Simulation summary

[r2SCAN meta-GGA] PtNi(001) surface [#51]: surface energy per unit area = 1.77 J/m^2
[r2SCAN+U] IrNi2O5 [#2] (remark: the magnetic order is undecided): largest local moment = 1.72 Bohr magnetons, μ_0M_s = 0.13 T, absolute DOS spin polarization at E_F = 100 %
[r2SCAN+U] Fe6Ba4O13 [#217]: net spin moment = 0.00 μB per atom
[r2SCAN+U] Na3CoO(CO3)2 [P1]: theoretical density = 2.55 g cm⁻³
[r2SCAN meta-GGA] Ni3MgS4(10-14) surface [#166]: surface energy per unit area = 0.72 J/m^2
[derived from the RPA on the spins' coupling (on r2SCAN+U's orbitals)] Ni6O7H2 [#166]: E_FM − E_AFM for the lowest antiparallel configuration (RPA) = 93 meV per magnetic atom
[DFT (PBEsol)] Sr2NiGa5Si [Cmcm]: E_form = -0.50 eV atom⁻¹
[r2SCAN+rVV10] Ta3Sb4 [#220]: net spin moment = 0.00 μB per atom
[r2SCAN meta-GGA] AlSi3N5 [#173]: theoretical density = 3.20 g cm⁻³, decomposition energy (negative if stable) = 146 meV per atom, cohesive energy of the solid = 5.83 eV atom⁻¹
[r2SCAN+rVV10] SnAl2O5 [#10]: E_form = -2.78 eV atom⁻¹
[r2SCAN meta-GGA] CuPtTa(013) surface [#44]: surface energy per unit area = 2.41 J/m^2
[r2SCAN+rVV10] Bi2SO5 [#2]: cell volume per atom = 13.8 Å³/atom